Crystal & Symmetry & Case & Functional & Result \\
\hline
hafnium oxide Hf$_2$O & Pnnm & (2 0 1) surface & DFT-r2SCAN & work function 3.10 eV \\
W-Ir-Al compound W$_2$IrAl$_2$ & I4/mmm & (1 1 2) surface & DFT-r2SCAN & surface energy 2.37 J/m2 \\
ordered In$_{0.875}$Al$_{0.125}$Sb & F$\bar{4}$3m & - & r²SCAN+rVV10 & bulk modulus 47 GPa \\
Y$_2$Sc$_2$Zr$_2$BeB$_{11}$ & Pm & - & DFT-r2SCAN & net magnetic moment 0.00 μB/atom \\
Si3O6S & Cm & - & r²SCAN+rVV10 & formation energy -2.69 eV/atom \\
CsRbHf6O13 & Cm & (010) surface & DFT-r2SCAN & surface energy 0.94 J/m2 \\
SrY$_2$Te$_8$Se$_2$ & P$\bar{4}$m2 & - & vdW-DF3-opt2 & formation energy -0.90 eV/atom \\
zirconium nitride Zr$_8$N$_7$ & C2/m & - & r²SCAN, with independent particles & film's extinction coefficient k at 248 nm 1.05; film's refractive index n at 248 nm 2.27 \\